Calculated properties

PBEsol run on Ta2Ru3IrAl2 in No. 99, neutral antisite tantalum on the aluminum sublattice (next to 8 Ru), 32-atom cell, from the pure elements finished: energy of formation = 1.24 eV
rMS-RPBEl run on Mo4Pd7Pt in No. 5 finished: electronic density of states near the Fermi level (within about 0.4 eV) = 0.636 states/eV per atom
PBEsol run on Pd3Au5 in No. 65 finished: V/N = 16.0 Å³/atom
LDA run on GeSSe, sheet (remark: doubtful) finished: E_vac − E_CBM = 4.40 eV
PBEsol run on ordered Ta0.5Nb1.5C in No. 31, (100)-oriented surface, 9.2 Å film finished: work function φ = 3.52 eV
r²SCAN run on BaRhSbO6 in No. 149, oxygen-site sulfur, 16.7% S finished: total spin moment per cell = 2 μB, largest atomic spin magnetic moment = 0.893 μB
DD-RSH-CAM run on RbNaS in No. 129 finished: calculated largest energy gap near the Fermi level = 4.401 eV, calculated ε(lowest unoccupied) − ε(highest occupied) = 4.401 eV
HSE06+D3(BJ) run on NbVI6 in No. 162, neutral copper at an interstitial site, 24-atom cell finished: largest atomic spin magnetic moment = 2.557 μB
PBEsol run on Na2NiO2 in No. 71, under -0.5% of biaxial strain in the (100) plane (on the ordered crystal's own axes) finished: calculated largest energy gap near the Fermi level = 0.554 eV, calculated ε(lowest unoccupied) − ε(highest occupied) = 0.554 eV
r²SCAN run on SnSi5C6 in No. 115, tin-site gallium, 1 in 4 finished: a = 3.133 Å, unit-cell parameter c = 13.50 Å, ⟨d⟩ from the doped site to its 4 NNs = 2.034 Å, per-atom volume change ΔV/V_0 = -1.132 %
r²SCAN+rVV10 run on In3AlN3As in No. 156, arsenic-site sulfur, 1 in 4 finished: electronic density of states near the Fermi level (within about 0.4 eV) = 0.048 states/eV per atom
LDA run on MgCu2O3 in Pmmn (remark: doubtful: it includes the strain energy of another functional's geometry) finished: enthalpy of formation = -1.52 eV/atom
HSE12s run on CaPt2GaSi in No. 129, (100)-oriented surface, 8.3 Å film finished: work function φ = 3.94 eV
LDA run on Zr3Rh2PdAl3 in No. 189 finished: V/N = 16.6 Å³/atom
LDA run on In3AlGa2As3Sb3 in P31m (remark: doubtful: it includes the strain energy of another functional's geometry) finished: enthalpy of formation = -0.17 eV/atom
LDA run on Ta2C in No. 162, (10-10)-oriented surface, 17.1 Å film finished: calculated band gap = 0.00 eV; vs experimental value: bulk Ta2C (hexagonal L'3 type, P63/mmc): band gap = 0 eV (a metal, no gap)
r²SCAN run on Ti5Cu2Al3 in No. 2 finished: a = 2.853 Å, b lattice parameter = 4.810 Å, unit-cell parameter c = 11.25 Å
PET-MAD-S 1.6 (machine-learned potential) run on Sc3Zn2Ga in No. 164 finished: V/N = 18.6 Å³/atom
GFN1-xTB (tight binding) run on Ge4Si11C in Pm, P substituting for Si (site 9 of 11), 1 in 22 finished: electronic density of states near the Fermi level (within about 0.4 eV) = 0.154 states/eV per atom
PBEsol run on SrIn2Bi in Pmmn, (100) surface, 4.9 Å film finished: electronic density of states near the Fermi level (within about 0.2 eV) = 0.420 states/eV per atom
PBEsol run on RhBiSe in No. 198, (001)-oriented surface, 9.4 Å film finished: calculated band gap = 0.00 eV
HSE06 run on BeGeN2 in No. 33, (010)-oriented surface, 5.9 Å film finished: E_vac − E_CBM = 2.97 eV
LDA run on CoAgAl2 in I-4m2, (100) surface, 7.3 Å film finished: work function φ = 4.37 eV
r²SCAN run on Ti2Bi in No. 139, (100)-oriented surface, 8.1 Å film (remark: doubtful: the cells may differ in a second way, such as a distortion that only some of them made, so their differences needn't come from the stated change) finished: surface formation energy = 1.35 J m-2
HSE06 run on CdHgC4N4S4 in P1, neutral C interstitial, 28-atom cell, from the pure elements (remark: doubtful: it includes the strain energy of another functional's geometry) finished: energy of formation = 2.72 eV
r²SCAN run on WPtNi2 in No. 119, neutral antisite tungsten on the nickel sublattice (site 2 of 2), 36-atom cell finished: electronic density of states near the Fermi level (within about 0.4 eV) = 0.696 states/eV per atom
vdW-DF2 run on KFeMo2O8 in No. 164, (10-10)-oriented surface, 4.9 Å film finished: magnetic moment per atom = 0.25 Bohr magnetons per atom
r²SCAN run on ZnSb2 in P21/c finished: V/N = 31.0 Å³/atom
HSE06 run on Ta5W in Cmmm, neutral W vacancy, 24-atom cell finished: electronic density of states near the Fermi level (within about 0.4 eV) = 0.915 states/eV per atom
rev-vdW-DF2 run on W2MoReS8 in Imm2, neutral Mo-on-W antisite, 24-atom cell finished: electronic density of states near the Fermi level (within about 0.4 eV) = 0.253 states/eV per atom
PBEsol+D3 run on Bi2Sb2STe5 in No. 8, neutral antisite sulfur on the antimony sublattice (site 2 of 2), 30-atom cell, from the pure elements (remark: doubtful: it includes the strain energy of another functional's geometry) finished: energy of formation = 1.49 eV
HSE06 run on RbHS in P21/m, (010) surface, 20.2 Å film finished: E_vac − E_CBM = 1.38 eV